First-principles data

Task: estimate the r2SCAN result for Sr$_2$Bi$_2$O$_5$ in Ima2.
Answer: effective hole mass parallel to b 0.39 m0, c-axis hole mass m$_h$,c 0.54 m0 and effective mass of holes in the a direction 0.87 m0

Q: What does r2SCAN give for Mg$_2$CuZn$_3$ in P6$_3$/mmc?
A: The imaginary dielectric function ε$_2$ (interband only) at 3 eV is 9.7 and the imaginary dielectric function ε$_2$ (interband only) at 5 eV is 2.7.

Task: estimate the r2SCAN result for Mg2Pd3In in P-3m1.
Answer: magnesium electric field gradient (V$_{zz}$) 0.16 ×10²¹ V/m², (V$_{xx}$ − V$_{yy}$)/V$_{zz}$ at the Mg site 0.00, absolute value of the nuclear quadrupole coupling constant of magnesium 0.760 MHz, highest-frequency Mg NQR line 0.228 MHz, indium electric field gradient (V$_{zz}$) -2.42 ×10²¹ V/m² and (V$_{xx}$ − V$_{yy}$)/V$_{zz}$ at the In site 0.00

Q: What does r2SCAN give for K$_2$Zn$_5$As$_4$ in Cmcm?
A: The effective mass of holes in the a direction is 0.21 m0, the effective hole mass parallel to b is 0.96 m0 and the c-axis hole mass m$_h$,c is 1.1 m0.